DFT results

| crystal | system | method | remark | bond distance R(Ge–Ge) [Å] | interatomic distance of the Ge-O bond (substrate to adsorbate) [Å] |
|---|---|---|---|---|---|
| bare (100)-oriented germanium surface with asymmetric dimers in a primitive (2×2) pattern | surface Ge atom (bonded to 2 Ge, and to O of the adsorbate; 0.2 Å above the adsorbate-free surface's top heavy atom) beside reacted N2O (split into N2 (with no bond to the surface) and O (on Ge)), adsorbed at an areal density of 0.78/nm² | r²SCAN+rVV10 | other products may be lower | 2.59 | 1.85 |